Calculated properties

wet-etch reaction in which aqueous F⁻ breaks the Si-Si bond of silicon modeled as a SiHF2-SiH3 cluster, with 3 extra explicit water molecules and 1 M etchant, via an associative route by LC-ωPBE-D3(BJ)/SMD//B3LYP-D4 (remark: this method missed its lab check) -> Gibbs energy of the third intermediate relative to the separated reactants (with the bond broken and a new group on the center, 25 °C) 49.6 kJ/mol, Gibbs energy of the product complex relative to the separated reactants (25 °C) -116.5 kJ/mol
the aqueous cleavage of the Si-O bond of Si(OH)2-O in the ring Si(OH)2O(SiH2O)4 (a cluster model of SiO2) by HF with H3O⁺, 3 further explicit waters, etchant at 1 mol/L, its parts already together, associative path by ωB97M-V/SMD//B3LYP-D4 (remark: this method missed its lab check) -> Gibbs energy of the third intermediate relative to the separated reactants (adduct, 25 °C) 33.2 kJ/mol, Gibbs energy of the fourth transition state relative to the separated reactants (Si-O breaks, 25 °C) 46.2 kJ/mol, Gibbs energy of the product complex relative to the separated reactants (25 °C) 9.6 kJ/mol
the aqueous cleavage of the Si-N bond of Si(NH2)F2-NHSiH3 (a cluster model of silicon nitride) by F⁻, 3 further explicit waters, etchant at 1 mol/L, associative path by LC-ωPBE-D3(BJ)/SMD//B3LYP-D4 (remark: this method missed its lab check) -> Gibbs energy of the third intermediate relative to the separated reactants (adduct, 25 °C) -11.7 kJ/mol, Gibbs energy of the fourth transition state relative to the separated reactants (Si-F forms, 25 °C) 21.8 kJ/mol, Gibbs energy of the fourth intermediate relative to the separated reactants (adduct, 25 °C) -12.1 kJ/mol, Gibbs energy of the fifth intermediate relative to the separated reactants (adduct, 25 °C) 9.6 kJ/mol, Gibbs energy of the sixth transition state relative to the separated reactants (H transfer, 25 °C) 16.8 kJ/mol, Gibbs energy of the sixth intermediate relative to the separated reactants (adduct, 25 °C) 17.0 kJ/mol
NH3-mediated Si–N bond cleavage in the Si(OH)3-NHSiH3 cluster model of SiN_x in water, with 3 extra explicit water molecules and 1 M etchant, via an associative route by LC-ωPBE-D3(BJ)/SMD//B3LYP-D4 (remark: this method missed its lab check) -> Gibbs energy of the third intermediate relative to the separated reactants (adduct, 25 °C) 45.6 kJ/mol, Gibbs energy of the fourth transition state relative to the separated reactants (Si-N breaks, 25 °C) 72.7 kJ/mol, Gibbs energy of the product complex relative to the separated reactants (25 °C) 37.1 kJ/mol
Si–N bond scission by H3PO4 in water for the SiH(NH2)2–NHSiH3 cluster model of H-rich SiN_x or polysilazane, with 3 extra explicit water molecules and 1 M etchant, via an associative route by LC-ωPBE-D3(BJ)/SMD//B3LYP-D4 (remark: this method missed its lab check) -> Gibbs energy of the third intermediate relative to the separated reactants (adduct, 25 °C) -52.8 kJ/mol, Gibbs energy of the fourth intermediate relative to the separated reactants (adduct, 25 °C) -90.6 kJ/mol, Gibbs energy of the fifth transition state relative to the separated reactants (Si-N breaks, 25 °C) -67.0 kJ/mol, Gibbs energy of the product complex relative to the separated reactants (25 °C) -102.5 kJ/mol
Si–Ge bond cleavage in Si(GeH3)(OH)2-GeH3 (a cluster model of SiGe) by H2F3⁻ in aqueous solution, with 3 extra explicit water molecules and 1 M etchant, via an associative route by r2SCAN-D4/SMD//B3LYP-D4 (remark: this method missed its lab check) -> Gibbs energy of the third intermediate relative to the separated reactants (with the bond broken and a new group on the center, 25 °C) 10.2 kJ/mol, Gibbs energy of the fourth transition state relative to the separated reactants (5 H transfers, 25 °C) 7.6 kJ/mol, Gibbs energy of the product complex relative to the separated reactants (25 °C) -98.0 kJ/mol
Si-O bond breaking by HF (aqueous, SiO_xN_y cluster model Si(NH2)2(OH)-OSiH3), with 3 extra explicit water molecules and 1 M etchant, via an associative route by DLPNO-CCSD(T)/CBS//B3LYP-D4 plus ωB97M-V/SMD solvation (remark: this method missed its lab check) -> Gibbs energy of the third intermediate relative to the separated reactants (adduct, 25 °C) -43.6 kJ/mol, Gibbs energy of the fourth transition state relative to the separated reactants (Si-F forms, 25 °C) -9.9 kJ/mol, Gibbs energy of the fourth intermediate relative to the separated reactants (adduct, 25 °C) -70.0 kJ/mol, Gibbs energy of the fifth transition state relative to the separated reactants (Si-O breaks, 25 °C) 8.8 kJ/mol, Gibbs energy of the product complex relative to the separated reactants (25 °C) -36.3 kJ/mol
Si–O bond cleavage in SiF3-OSi(NH2)3 (silicon oxynitride cluster model) by H2O in aqueous solution, microsolvated by 3 additional waters, in pure water, associative channel by PBE0-D3(BJ)/SMD//B3LYP-D4 (remark: this method missed its lab check) -> Gibbs energy of the third intermediate relative to the separated reactants (adduct, 25 °C) 19.3 kJ/mol, Gibbs energy of the fourth transition state relative to the separated reactants (Si-O breaks, 25 °C) 20.2 kJ/mol, Gibbs energy of the product complex relative to the separated reactants (25 °C) -29.4 kJ/mol
acid attack by aqueous H3O⁺ on the silicon nitride model cluster Si(NH2)2(OH)-N(SiH3)2 with hydrolysis of its Si–N bond, with 3 extra explicit water molecules and 1 M etchant, via an associative route by LC-ωPBE-D3(BJ)/SMD//B3LYP-D4 (remark: this method missed its lab check) -> Gibbs energy of the third intermediate relative to the separated reactants (adduct, 25 °C) -36.9 kJ/mol, Gibbs energy of the fourth transition state relative to the separated reactants (3 H transfers, 25 °C) 2.4 kJ/mol, Gibbs energy of the fourth intermediate relative to the separated reactants (adduct, 25 °C) -47.4 kJ/mol, Gibbs energy of the fifth transition state relative to the separated reactants (Si-N breaks, 25 °C) -33.1 kJ/mol, Gibbs energy of the product complex relative to the separated reactants (25 °C) -94.6 kJ/mol
rupture of the Si–N linkage upon H2F3⁻ attack on Si(NH2)2(OH)–NHSiH3 (a molecular model of silicon nitride) in aqueous media, with 3 extra explicit water molecules and 1 M etchant, via an associative route by LC-ωPBE-D3(BJ)/SMD//B3LYP-D4 (remark: this method missed its lab check) -> Gibbs energy of the third intermediate relative to the separated reactants (adduct, 25 °C) -73.3 kJ/mol, Gibbs energy of the fourth intermediate relative to the separated reactants (adduct, 25 °C) -33.8 kJ/mol, Gibbs energy of the fifth transition state relative to the separated reactants (H transfer, 25 °C) -32.1 kJ/mol, Gibbs energy of the fifth intermediate relative to the separated reactants (adduct, 25 °C) -38.6 kJ/mol, Gibbs energy of the sixth transition state relative to the separated reactants (Si-N breaks, 25 °C) -25.5 kJ/mol, Gibbs energy of the product complex relative to the separated reactants (25 °C) -65.7 kJ/mol
two-HF pathway for Si–N cleavage of the silicon nitride model cluster SiF3-N(SiH3)2 in water, 3 additional explicit water molecules, 1 M preassociated etchant, associative pathway by PBE0-D3(BJ)/SMD//B3LYP-D4 (remark: this method missed its lab check) -> Gibbs energy of the third intermediate relative to the separated reactants (adduct, 25 °C) -10.3 kJ/mol, Gibbs energy of the fourth transition state relative to the separated reactants (Si-N breaks and 2 H transfers, 25 °C) 10.0 kJ/mol, Gibbs energy of the product complex relative to the separated reactants (25 °C) -42.8 kJ/mol
the aqueous cleavage of the Si-O bond of Si(NHSiH3)2(OH)-OSiH3 (a cluster model of silicon oxynitride) by H3PO4, 3 further explicit waters, etchant at 1 mol/L, associative path by ωB97M-V/SMD//B3LYP-D4 (remark: this method missed its lab check) -> Gibbs energy of the third intermediate relative to the separated reactants (adduct, 25 °C) 18.8 kJ/mol, Gibbs energy of the fourth transition state relative to the separated reactants (2 H transfers, 25 °C) 28.6 kJ/mol, Gibbs energy of the fourth intermediate relative to the separated reactants (adduct, 25 °C) 6.3 kJ/mol, Gibbs energy of the fifth transition state relative to the separated reactants (Si-O breaks and H transfer, 25 °C) 59.5 kJ/mol, Gibbs energy of the product complex relative to the separated reactants (25 °C) 28.0 kJ/mol
the aqueous cleavage of the Si-N bond of Si(NH2)3-NHSi(OH)3 (a cluster model of silicon nitride) by HF2⁻, 3 further explicit waters, etchant at 1 mol/L, associative path by ωB97M-V/SMD//B3LYP-D4 (remark: this method missed its lab check) -> Gibbs energy of the third intermediate relative to the separated reactants (adduct, 25 °C) -5.2 kJ/mol, Gibbs energy of the fourth transition state relative to the separated reactants (Si-N breaks, 25 °C) -2.2 kJ/mol, Gibbs energy of the product complex relative to the separated reactants (25 °C) -58.0 kJ/mol
aqueous-phase silicon–nitrogen bond hydrolysis assisted by H3PO4 in silicon nitride modeled as the Si(NHSiH3)3-NH2 cluster, with 3 extra explicit water molecules and 1 M etchant, via an associative route by ωB97M-V/SMD//B3LYP-D4 (remark: this method missed its lab check) -> Gibbs energy of the third intermediate relative to the separated reactants (adduct, 25 °C) -0.3 kJ/mol, Gibbs energy of the fourth transition state relative to the separated reactants (2 H transfers, 25 °C) 5.6 kJ/mol, Gibbs energy of the fourth intermediate relative to the separated reactants (adduct, 25 °C) -2.7 kJ/mol, Gibbs energy of the fifth transition state relative to the separated reactants (Si-O breaks, 25 °C) 26.5 kJ/mol, Gibbs energy of the fifth intermediate relative to the separated reactants (adduct, 25 °C) -14.9 kJ/mol, Gibbs energy of the sixth transition state relative to the separated reactants (Si-N breaks, 25 °C) -1.9 kJ/mol
the aqueous cleavage of the Si-N bond of Si(CH3)(NH2)2-NHSiH3 (a cluster model of SiCN) by H3PO4, 3 further explicit waters, etchant at 1 mol/L, associative path by LC-ωPBE-D3(BJ)/SMD//B3LYP-D4 (remark: this method missed its lab check) -> Gibbs energy of the third intermediate relative to the separated reactants (adduct, 25 °C) -27.2 kJ/mol, Gibbs energy of the fourth transition state relative to the separated reactants (2 H transfers, 25 °C) -20.1 kJ/mol, Gibbs energy of the fourth intermediate relative to the separated reactants (adduct, 25 °C) -48.3 kJ/mol, Gibbs energy of the fifth transition state relative to the separated reactants (Si-N breaks, 25 °C) -29.0 kJ/mol, Gibbs energy of the product complex relative to the separated reactants (25 °C) -90.6 kJ/mol
the aqueous cleavage of the Si-N bond of Si(NH2)2F-NHSiH3 (a cluster model of silicon nitride) by water (helped by HF), 3 further explicit waters, etchant at 1 mol/L, associative path by ωB97M-V/C-PCM//B3LYP-D4 (remark: this method missed its lab check) -> Gibbs energy of the third intermediate relative to the separated reactants (adduct, 25 °C) -31.7 kJ/mol, Gibbs energy of the fourth transition state relative to the separated reactants (Si-O forms, 25 °C) -19.4 kJ/mol, Gibbs energy of the fourth intermediate relative to the separated reactants (adduct, 25 °C) -21.6 kJ/mol, Gibbs energy of the fifth transition state relative to the separated reactants (2 H transfers, 25 °C) -13.2 kJ/mol, Gibbs energy of the fifth intermediate relative to the separated reactants (adduct, 25 °C) -28.2 kJ/mol, Gibbs energy of the sixth transition state relative to the separated reactants (2 H transfers, 25 °C) -7.9 kJ/mol